Simulation summary

With r2SCAN, we obtain for CaAgCu2Ni2 (Imm2) a volume per atom of 14.3 Å³ per atom.